Simulation summary

PbCuH₆ (space group R-3m, no. 166) was studied in PET-OMat-S (machine-learned potential), where its shear modulus (Hill average) equals 10.74 GPa, its Young's modulus (Hill average) equals 29.30 GPa, its elastic constant C11 equals 54.34 GPa, its elastic constant C12 equals 32.06 GPa, its elastic constant C13 equals 21.90 GPa and its elastic constant C33 equals 61.54 GPa.
Within WC, Sr2Au3AlGe4 (space group P-4m2) (+0.8% uniaxial strain along [001]) is found to have a density of states within about 0.2 eV of the Fermi level of 0.312 states/eV per atom.
Within AM05+U, MgErIr4 (space group F-43m) is found to have a density of states within about 0.2 eV of the Fermi level of 0.891 states/eV per atom, a spin polarisation near the Fermi level of 1.21 % and a largest spin moment on one atom of 2.971 μB.
C₉Cl₅N (space group P-1, no. 2) was studied in PBEsol+D3(BJ), where its computed smallest direct gap equals 2.549 eV.
Within DFT-r2SCAN, Zn₄Cd₃SSe₆ (space group Cm, no. 8) (-0.75% uniaxial strain along [010]) is found to have a mean electron effective mass of 0.12 m_e.
CdSnO3 (space group Pnma) was studied in optPBE-vdW (remark: doubtful: it includes the strain energy of another functional's geometry), where its formation energy equals -1.57 eV/atom.
Al₈Cu₃Ti (space group C222, no. 21) (at 12 GPa) was studied in DFT-r2SCAN, where its volume equals 14.0 Å³/atom.
PSF₃ (space group Pmn2₁, no. 31) was studied in SevenNet-0+D3(BJ) (machine-learned potential) (remark: doubtful: it relaxed to a cell whose proportions differ from the given one's by over 8%), where its bulk modulus equals 8 GPa.
Within evGW@r2SCAN, AgGaSO (space group C2) (remark: doubtful: a label or description may not fit the structure that was computed) is found to have a median energy of the optical transitions of 7.621 eV.
IrRb₄S₄ (space group C2/m, no. 12) was studied in DFT-HSE06 (remark: not the ground state; doubtful), where its computed band gap equals 0.79 eV.
Within vdW-DF2, Ni₂MnRhSe₈ (space group C2/m, no. 12) (at 2 GPa) (remark: not the ground state) is found to have a net magnetic moment of 0.21 μB/atom.
Within HSE06+D3(BJ), C₅H₄Br₂OS₂ (space group C2/c, no. 15) (at 2 GPa) is found to have a computed band gap of 3.40 eV.
Within RPA@r2SCAN, InAuNi₄ (space group C2/m, no. 12) is found to have a formation energy of -0.01 eV/atom.
SnCuNi (space group Imma, no. 74) (at 4.5 GPa) was studied in DFT-r2SCAN, where its density of states within about 0.2 eV of the Fermi level equals 0.514 states/eV per atom.
Within DFT-HSE06, La₂Ba₂O₅ (space group P2₁/c, no. 14) is found to have a computed smallest direct gap of 5.358 eV and a median energy of the optical transitions of 9.724 eV.
Within HSE06+D3, TiP2O6F2 (space group P-3) (at 0.5 GPa) is found to have a computed band gap of 4.61 eV.